{"formula": "TiO2 in the rutile structure with Al on 2 of the Ti sites and 1 O site left vacant in 8 formula units", "case": "lowest-energy arrangement considered, -2% biaxial epitaxial strain, (001) film, space group Cm, ideal rutile axes ordered a ≤ b, single-domain state at 0 K with strain held fixed", "xc": "LDA", "remark": "the same calculation in r2SCAN+rVV10 missed its lab check; r2SCAN+rVV10 missed a lab check of how strain shifts anatase's soft mode; undoped rutile TiO2 comes out much too soft", "out-of-plane induced polarization at 1 MV/cm (softer sense) [μC/cm²]": 5.61, "out-of-plane energy storage density at 1 MV/cm (softer polarity) [J/cm³]": 2.81}
{"formula": "Pd3NaO4", "sg": "Pm-3n", "case": "relaxed using the r2SCAN functional", "xc": "LAK + Boltzmann transport with a constant relaxation time", "remark": "the same calculation in r2SCAN missed its lab check on Hall coefficients for a constant mean free path", "ordinary low-field Hall coefficient RH at 295 K (negative for electrons) [×10⁻¹⁰ m³/C]": 2.82}